First-principles data

Within harmonic transition-state theory on optB88-vdW//rev-vdW-DF2, the reaction CH3CH(CH3)NCCH3* → CH3CH(CH3)NCCH2* + H* on Ni/Si-terminated NiSi(111) (remark: the same calculation in rev-vdW-DF2 missed its lab check on barriers) is found to have a log₁₀ of the forward rate constant kf (s⁻¹) at 200 °C of 1.4, a log₁₀ of the forward rate constant kf (s⁻¹) at 300 °C of 3.4, a log₁₀ of the forward rate constant kf (s⁻¹) at 400 °C of 4.8 and a log10 of the backward rate constant in site⁻¹ s⁻¹ at 300 °C and unit coverages of 3.4.

Within r2SCAN-D4//PBE0-D3(BJ), the gas-phase reaction Pt(CH3)2(CO)2 → Pt(CH3)2(CO) + CO (remark: not checked against measurements) is found to have an enthalpy of reaction at 298 K of 157.2 kJ mol⁻¹.

Within binary-encounter-Bethe (BEB) theory on Hartree-Fock orbitals with an ωB97M-V threshold, gaseous NiCl(OH) (name: chloro(hydroxo)nickel) (remark: not checked against measurements; Hartree-Fock's electronic state may differ from DFT's) is found to have a total ionization cross section at an incident electron energy of 12 eV of 0.156 Å², a total ionization cross section at an incident electron energy of 15 eV of 1.00 Å², a total ionization cross section at an incident electron energy of 20 eV of 2.62 Å², a total ionization cross section at an incident electron energy of 30 eV of 4.91 Å², a total ionization cross section at an incident electron energy of 50 eV of 7.01 Å² and a total ionization cross section at an incident electron energy of 70 eV of 7.62 Å².

Within PBEsol on HSE06 geometries, Cu_Zr in baddeleyite (ZrO2) (charge +2, spin 3/2, about C1 symmetry, nucleus: O with 3 Zr at 2.19 to 2.27 Å, 6.23 Å from the atom with the most spin) (remark: a lower, rearranged state exists; the ground state is unsure) is found to have a ¹⁷O isotropic hyperfine coupling constant of -6.47 MHz, a uniaxial hyperfine constant b of the oxygen-17 nucleus (A∥ = a + 2b) of -24.9 MHz, a CQ(¹⁷O) of -8.00 MHz and a Voronoi spin population of the atom of 0.509 electrons.

TiO2:Te (α-PbO2 structure, 4 Te_Ti in the 8-f.u. cell) (single SQS, relaxed to zero stress) was studied in DFT-PBEsol (remark: the same calculation in r2SCAN+rVV10 missed its lab check; functionals give different forms of the rutile cell; functionals give different forms of the α-PbO2-type cell; these methods wrongly put other TiO2 phases below rutile; the α-PbO2-type cell's phonons weren't tested), where its energy with the rutile phase taken as zero equals -101.6 meV per formula unit.

Within PBE0-D3(BJ)//ωB97X-D3(BJ), gaseous Se(SiMe3)Cl (name: chloro(trimethylsilyl)selenium) (remark: not checked against measurements) is found to have a vertical IE of 8.51 eV, an adiabatic ionization energy (AIE) of 8.24 eV, a vertical EA of 0.41 eV, an electron affinity (adiabatic) of 1.77 eV and a VDE of the anion of 3.22 eV.

a polar o-phase (Pca21) HfO2 (110) film with 8 layers of metal ions and vacuum on both sides (bulk P along [001], H2O surface density of 4 per 36 Å² on each of the two faces) was studied in r2SCAN on r2SCAN+rVV10 geometries (remark: the same calculation in r2SCAN+rVV10 missed its lab check), where its γ_surf (mean of both faces, relative to the crystal and free H2O at 0 K) equals -0.67 J m⁻² and its binding energy per adsorbed H2O relative to the pristine film (negative for favorable binding) equals -1.421 eV.

breakdown of CH3NC(C)O already adsorbed on ruthenium (10-11) into CH3NCO* and adsorbed C was studied in rev-vdW-DF2, where its transition-state C–C bond length for the bond being broken equals 1.85 Å, its magnitude of the imaginary frequency at the transition state in the rigid-slab approximation equals 466 cm⁻¹, its Bader charge on the adsorbate in the transition state (net) equals -1.11 e and its zero-point vibrational energy correction to the forward reaction barrier equals -0.05 eV.